Within DFT (r2SCAN), monoclinic Na2ZnGeSeS3 (Cm) (at the lattice parameters of Na2ZnSnSeS3) is found to have a mean nearest-neighbour distance of 2.420 angstrom and a mean distance d_avg of the 4 nearest atoms from the Ge site of 2.289 angstrom.
Within DFT (r2SCAN), 4H-carborundum ((10-10) in-plane biaxial strain of +1%, no out-of-plane cell relaxation) is found to have a mean nearest-neighbour distance of 1.891 angstrom, a shortest bond length from C to its first coordination sphere of 1.890 angstrom and a d_max from C to its first coordination shell of 1.911 angstrom.
Within DFT-PBEsol, hexagonal YSH (P63/mmc) (at the lattice parameters of CeSH) is found to have a mean nearest-neighbour distance of 2.457 angstrom and a mean distance d_avg of the 3 nearest atoms from the Y site of 2.241 angstrom.
Within hybrid DFT (HSE06), CaSnO3 (R-3) (-3% uniaxial strain along [11-20], other dimensions held) is found to have a mean nearest-neighbour distance of 2.074 angstrom, a shortest bond length from Ca to its first coordination sphere of 2.250 angstrom and a d_max from Ca to its first coordination shell of 2.456 angstrom.
rhombohedral WTi5 (R32) (at the lattice parameters of WAl5) was studied in DFT (r2SCAN), where its mean nearest-neighbour distance equals 2.657 angstrom and its mean distance d_avg of the 12 nearest atoms from the Ti site equals 2.807 angstrom.
Within DFT (r2SCAN), Al2O3 (C2/m) (on the lattice of Ga2O3) is found to have a mean nearest-neighbour distance of 1.840 angstrom and a first-shell ⟨d⟩ at the Al site of 1.930 angstrom.
HfPt2Se4Te2 (P-3m1) (on the lattice of TiPt2Se4Te2) was studied in r²SCAN+rVV10, where its mean nearest-neighbour distance equals 2.606 angstrom and its mean distance d_avg of the 6 nearest atoms from the Hf site equals 2.679 angstrom.
1T-hafnium(IV) sulfide (+3% strain along the [1-100] axis, no transverse cell relaxation) was studied in r²SCAN+D3(BJ), where its mean nearest-neighbour distance equals 2.539 angstrom, its shortest bond length from S to its first coordination sphere equals 2.539 angstrom and its d_max from S to its first coordination shell equals 2.564 angstrom.
Within DFT (r2SCAN), cubic TiPtZnIn (F-43m) (at the lattice parameters of TiNiZnIn) is found to have a mean nearest-neighbour distance of 2.692 angstrom and a mean distance d_avg of the 8 nearest atoms from the Pt site of 2.692 angstrom.
trigonal ZrPtS3Te (P3m1) ((0001) in-plane biaxial strain of +1%, no out-of-plane cell relaxation) was studied in r²SCAN+D3(BJ), where its mean nearest-neighbour distance equals 2.551 angstrom, its shortest bond length from Pt to its first coordination sphere equals 2.479 angstrom and its d_max from Pt to its first coordination shell equals 2.605 angstrom.
TiRhAs (F-43m) (+2% uniaxial strain along [111], other dimensions held) was studied in hybrid DFT (HSE06), where its mean nearest-neighbour distance equals 2.532 angstrom, its shortest bond length from Ti to its first coordination sphere equals 2.530 angstrom and its d_max from Ti to its first coordination shell equals 2.564 angstrom.
orthorhombic InAl3P2As2 (Pmm2) (at the lattice parameters of GaAl3P2As2) was studied in DFT (r2SCAN), where its mean nearest-neighbour distance equals 2.387 angstrom and its mean distance d_avg of the 4 nearest atoms from the In site equals 2.521 angstrom.
Within DFT (r2SCAN), RuAl3 (Cmcm) (on the lattice of NiAl3) is found to have a mean nearest-neighbour distance of 2.474 angstrom and a mean distance d_avg of the 9 nearest atoms from the Ru site of 2.495 angstrom.
Within DFT-PBEsol, orthorhombic Ta2O5 (ditantalum pentoxide) (Cmmm) (applied [100]–[010] shear of +2.4%) is found to have a mean nearest-neighbour distance of 1.932 angstrom, a shortest bond length from Ta to its first coordination sphere of 1.903 angstrom and a d_max from Ta to its first coordination shell of 2.193 angstrom.
Within DFT-PBEsol, orthorhombic TaRh (Pmma) (at the lattice parameters of MoRh) is found to have a mean nearest-neighbour distance of 2.643 angstrom and a mean distance d_avg of the 12 nearest atoms from the Ta site of 2.730 angstrom.
rhombohedral Ba3Sb2O8 (R-3m) (at the lattice parameters of Ba3As2O8) was studied in DFT (r2SCAN), where its mean nearest-neighbour distance equals 2.021 angstrom and its mean distance d_avg of the 4 nearest atoms from the Sb site equals 1.859 angstrom.
tetragonal ZrTe (zirconium monotelluride) (P4/nmm) ((001) in-plane biaxial strain of +2.4%, no out-of-plane cell relaxation) was studied in r²SCAN+D3(BJ), where its mean nearest-neighbour distance equals 2.977 angstrom, its shortest bond length from Zr to its first coordination sphere equals 2.977 angstrom and its d_max from Zr to its first coordination shell equals 3.294 angstrom.
orthorhombic NbPt (Pmma) (applied [010]–[001] shear of +1.8%) was studied in DFT (r2SCAN), where its mean nearest-neighbour distance equals 2.787 angstrom, its shortest bond length from Pt to its first coordination sphere equals 2.787 angstrom and its d_max from Pt to its first coordination shell equals 2.932 angstrom.
cubic NbPt3 (Pm-3m) (at the lattice parameters of NbRh3) was studied in DFT (r2SCAN), where its mean nearest-neighbour distance equals 2.734 angstrom and its mean distance d_avg of the 12 nearest atoms from the Pt site equals 2.734 angstrom.
Within DFT (r2SCAN), La2PtAg (P4/mmm) (on the lattice of Y2PtAg) is found to have a mean nearest-neighbour distance of 3.049 angstrom and a mean distance d_avg of the 14 nearest atoms from the La site of 3.281 angstrom.
trigonal SrScZn2Ga2 (P-3m1) (at the lattice parameters of SrYZn2Ga2) was studied in DFT (r2SCAN), where its mean nearest-neighbour distance equals 2.792 angstrom and its mean distance d_avg of the 12 nearest atoms from the Sc site equals 2.961 angstrom.
monoclinic Ba2La2O2S3 (C2/m) (at the lattice parameters of Sr2La2O2S3) was studied in DFT (r2SCAN), where its mean nearest-neighbour distance equals 2.478 angstrom and its mean distance d_avg of the 3 nearest atoms from the Ba site equals 2.605 angstrom.
Within r²SCAN+rVV10, 2H-molybdenum(IV) telluride ((0001) in-plane biaxial strain of -3%, no out-of-plane cell relaxation) is found to have a mean nearest-neighbour distance of 2.703 angstrom, a shortest bond length from Te to its first coordination sphere of 2.703 angstrom and a d_max from Te to its first coordination shell of 2.703 angstrom.
Within DFT (r2SCAN), orthorhombic InGa5NPBi4 (Pmm2) (at the lattice parameters of InGa5NPSb4) is found to have a mean nearest-neighbour distance of 2.329 angstrom and a mean distance d_avg of the 4 nearest atoms from the Bi site of 2.695 angstrom.